r2SCAN predicts that Sr₂Cu in I4/mmm has an E_form of 0.06 eV/atom.
optB86b-vdW gives LaNiCu₂ in R3m (remark: doubtful: it includes the strain energy of another functional's geometry) an E_form of -0.21 eV/atom.
r2SCAN gives TiWB2 in Amm2 (remark: doubtful: it includes the strain energy of another functional's geometry) an E_form of -0.82 eV/atom.
r2SCAN predicts that a 2D sheet of Hf₂TiSnS₈ in C2/m (1 layer) (remark: doubtful: it includes the strain energy of another functional's geometry) has an E_form of -1.37 eV/atom.